Calculated properties

Crystal, Symmetry, System, Functional, Remark, "in-plane migration barrier, (001) plane [eV]", Upper bound on the 3D migration barrier [eV], "Highest saddle-point energy for solute jumps, relative to the most stable solute–vacancy pair [eV]"
WSi2, I4/mmm, "Bi migration by the vacancy mechanism, on Si's site, paired with a vacancy of Si", PBEsol on r2SCAN geometries, not checked against measurements; activation energies built on it missed their lab check, 1.14, 2.04, 0.53